{"formula": "N loss from HCN* to give CH* and N* on N/Ti-terminated TiN(100)", "xc": "r²SCAN+rVV10//rev-vdW-DF2", "remark": "not checked against measurements", "reaction energy at infinite separation of the adsorbed species [eV]": 1.76}
{"formula": "hybrid organosilica glass (SiCOH) with CH₂ substituted for one in four bridging oxygens (simulation cell Si₃₂C₁₆O₄₈H₃₂)", "case": "reaction Si-C + HCl → Si-Cl + H-C of one molecule with one Si-C bond, single typical site: bond length 1.84 Å, Si under attack with 3 O and 1 C neighbors, departing C with 2 H and 2 Si neighbors and angles to the bond of 105°, 106° and 132°", "xc": "r²SCAN on r²SCAN+rVV10 geometries", "remark": "the same calculation in r2SCAN+rVV10 missed its lab check on reaction energies; the glass is a bond-switching model", "ΔrE relative to the infinitely separated molecule and glass, negative if exoergic [eV]": 0.75}
{"formula": "CH₃C(O)₂CHC(CH₃)O* fragmentation step giving CH₃C(CH)O* + CH₃C(O)O* on an Ir(111) slab", "xc": "rev-vdW-DF2", "remark": "not checked against measurements", "reaction energy at infinite separation of the adsorbed species [eV]": -1.23}
{"formula": "dissociation of adsorbed CCN into adsorbed CN and adsorbed C on the Si-terminated (112) surface of tetragonal WSi₂", "xc": "RPBE//rev-vdW-DF2", "remark": "not checked against measurements; the surface itself rearranges", "reaction energy at infinite separation of the adsorbed species [eV]": 0.67}
{"formula": "amorphous SiO2 with one OH group to six Si (modelled as Si36O75H6)", "case": "reaction Si-OH + H2O → Si-OH + H2O of one molecule with one Si-OH bond, at one 1.62 Å bond picked for a low product, with the attacked Si bonded to 4 O, and the leaving O to 1 H and 1 Si at an angle of 116° to the bond", "xc": "PBE0-D3(BJ) on r²SCAN+rVV10 geometries", "remark": "the same calculation in r2SCAN+rVV10 missed its lab check on reaction energies; the glass is a bond-switching model; an exchange, so it measures only a rearrangement of the glass", "ΔEr (free gas + empty glass → reacted glass + free gaseous byproduct, < 0 if favorable) [eV]": -0.06}
{"formula": "decomposition of chemisorbed or physisorbed CH₂CHCH to surface-bound CH₂CHC and H on Co/Si-terminated CoSi(100)", "xc": "r²SCAN+rVV10//rev-vdW-DF2", "remark": "not checked against measurements; the slab's lower magnetic state isn't used", "reaction energy at infinite separation of the adsorbed species [eV]": 0.45}
{"formula": "otherwise H-covered Si(001)-2×1", "case": "reaction SbH3(g) → SbH2* + H* (dissociative adsorption) at neighbouring atoms of two dimers in one row (bare Si and bare Si), 2.36 nm² cell", "xc": "ωB97M-V//r²SCAN+rVV10", "remark": "not checked against measurements", "overall reaction energy, from the separated reactants to the product [eV]": -3.21}
{"formula": "CHCCHCHCCHC* fragmentation step giving CCHCHCCHC* + CH* on an Ru(101̄1) slab", "xc": "rev-vdW-DF2", "remark": "not checked against measurements", "reaction energy at infinite separation of the adsorbed species [eV]": -1.29}
{"formula": "Si₂H₆* + F* -> SiH₃SiH₂* + HF* step on the Ru/Si-terminated CsCl-type RuSi(110) slab", "xc": "optB88-vdW//rev-vdW-DF2", "remark": "not checked against measurements; an adsorbate has partly split; a bond is so stretched that an adsorbate may be little more than its pieces", "reaction energy at infinite separation of the adsorbed species [eV]": 1.09}
{"formula": "the reaction cyclo[CH(O)CHCH2CH2CHCH]* → cyclo[CH(O)CHCH2CHCHCH]* + H* on Rh(211)", "xc": "optB88-vdW//rev-vdW-DF2", "remark": "not checked against measurements", "reaction energy at infinite separation of the adsorbed species [eV]": -0.49}
{"formula": "clean W(110) surface", "case": "reaction MoOCl4 → MoOCl3* + Cl* at a full inhibitor layer of acetic acid (bound by AcOH → C2H3O2* + ½ H2; 7.4 per nm²), less one molecule per cell,, 1.48 nm² periodic slab model", "xc": "rev-vdW-DF2//r²SCAN+rVV10", "remark": "not checked against measurements; a product has no bond to the surface, and might desorb; the inhibitors move aside, over an unknown barrier", "E(adsorbed products) − E(separated reactants) [eV]": -1.42}
{"formula": "reaction Ir(acac)(CO)* → Ir(CO)* + acac* on Al/Ir-terminated IrAl(110)", "case": "acac: acetylacetonate", "xc": "optB88-vdW//rev-vdW-DF2", "remark": "this method puts whole depositions too far uphill", "reaction energy at infinite separation of the adsorbed species [eV]": -0.01}
{"formula": "cyclo[C(CHCH₃)CHCHCHCH]* → CH₃CHC(CH)CHCHCH* on Si-terminated CoSi₂(111)", "xc": "r²SCAN+rVV10//rev-vdW-DF2", "remark": "not checked against measurements", "reaction energy at infinite separation of the adsorbed species [eV]": 0.12}
{"formula": "OH-terminated amorphous HfO₂ (6.7 OH nm⁻²)", "case": "reaction O-H* + SiMe(NMe2)3 → O-SiMe(NMe2)2* + HNMe2 (SiMe(NMe2)3 = tris(dimethylamino)(methyl)silane), 1.19 nm² periodic slab model", "xc": "HSE06-D3(BJ)//r²SCAN+rVV10", "remark": "not checked against measurements; one patch of a glass that a learned potential made", "E(adsorbed products) − E(separated reactants) [eV]": -1.85, "overall reaction energy, separated reactants to separated products [eV]": -1.23, "ΔE, separated reactants → separated products, annealed surface [eV]": -1.37, "desorption energy E_des of the gas-phase product [eV]": 0.61}
{"formula": "cleavage of SiF₂CH₃* into CH₃* and SiF₂* on MnP-type RhSi(011) terminated by Si (axis convention b < a < c)", "xc": "rev-vdW-DF2", "remark": "not checked against measurements", "reaction energy at infinite separation of the adsorbed species [eV]": -0.45}
{"formula": "dissociation of adsorbed MoN(PF₃)₂ into adsorbed Mo(PF₃)₂ and N on Mo/N-terminated β-Mo₂N(001)", "xc": "RPBE//rev-vdW-DF2", "remark": "this method puts whole depositions too far uphill", "reaction energy at infinite separation of the adsorbed species [eV]": -0.12}
{"formula": "the reaction Ni(acac)* → Ni(CH3C(O)CHC(CH2)O)* + H* on Si-terminated NiSi2(111)", "case": "acac: acetylacetonate", "xc": "r²SCAN+rVV10//rev-vdW-DF2", "remark": "this method puts whole depositions too far uphill", "reaction energy at infinite separation of the adsorbed species [eV]": -0.12}
{"formula": "pristine (0001) facet of α-Al₂O₃", "case": "etch step *OH + *OH → *O + H2O(g) (H2O forming from OH and a neighbouring OH; once the site has reacted with 2 HBr), lateral cell size: 1.37 nm²", "xc": "HSE06-D3(BJ)//r²SCAN+rVV10", "remark": "not checked against measurements; the initial surface may have a lower form; the product is barely a minimum", "reaction energy (to the adsorbed products, before desorption) [eV]": 1.48}
{"formula": "AlH₃Cl* + MoO₂Cl* → MoHO₂Cl* + AlH₂Cl* on Mo(110)", "xc": "rev-vdW-DF2", "remark": "this method puts whole depositions too far uphill; a bond is so stretched that an adsorbate may be little more than its pieces", "reaction energy at infinite separation of the adsorbed species [eV]": -0.31}
{"formula": "SiCl₂N(CH₃)₂* dissociation to N(CH₃)₂* + SiCl₂* on NbSi₂(101̄2)-Si", "xc": "r²SCAN+rVV10//rev-vdW-DF2", "remark": "not checked against measurements", "reaction energy at infinite separation of the adsorbed species [eV]": 0.22}
{"formula": "the reaction C2H5* → C2H4* + H* on Si-terminated hexagonal MoSi2(10-11)", "xc": "r²SCAN+rVV10//rev-vdW-DF2", "remark": "not checked against measurements", "reaction energy at infinite separation of the adsorbed species [eV]": -0.24}
{"formula": "clean C54-TiSi₂(001)", "case": "reaction BuPO3H2 → O2P(OH)Bu* + H* (by O-H scission; BuPO3H2 = butylphosphonic acid), 1.57 nm² periodic slab model", "xc": "rev-vdW-DF2//r²SCAN+rVV10", "remark": "not checked against measurements; other bonds change too; the slab has a lower form", "E(adsorbed products) − E(separated reactants) [eV]": -2.33}
{"formula": "the reaction Ir(Cp)* → Ir* + (Cp)* on Si-terminated IrSi(011) (axes b < a < c)", "xc": "optB88-vdW//rev-vdW-DF2", "remark": "this method puts whole depositions too far uphill", "reaction energy at infinite separation of the adsorbed species [eV]": 1.18}
{"formula": "hydroxylated monoclinic ZrO2(-111), with 4.5 bridging OH per nm²", "case": "reaction HfCp2Cl2 → Hf(C5H5)2Cl* + Cl* (HfCp2Cl2 = dichlorobis(cyclopentadienyl)hafnium), 1.33 nm² cell", "xc": "r²SCAN+rVV10", "remark": "not checked against measurements", "reaction energy with the products still adsorbed and the surface annealed, referenced to the separated reactants [eV]": -1.95}